According to r2SCAN + spin-orbit coupling, InPSe3S [P1] has a undoped carriers of each sign (900 K) of 6e+14 per cm³.

At the r²SCAN level, CdPdF6 [R-3] shows a vibrational free energy (50 K) of 53 meV/atom, a vibrational free energy (100 K) of 50 meV/atom, a vibrational free energy (200 K) of 36 meV/atom, a vibrational free energy (298 K) of 13 meV/atom, a vibrational free energy (600 K) of -94 meV/atom and a vibrational free energy (1000 K) of -293 meV/atom.

At the r²SCAN level, Al2GeO4 [Ama2] (remark: signs depend on the cell's orientation) shows a second-harmonic coefficient (d33) of -2.55 pm/V, a second-harmonic coefficient (d31) of -0.58 pm/V and a second-harmonic coefficient (d32) of -0.51 pm/V.

According to r2SCAN+rVV10, ordered Hg0.5Zn0.5Se [Pna2_1] has a non-polar reference's energy above the crystal of 163 meV/atom.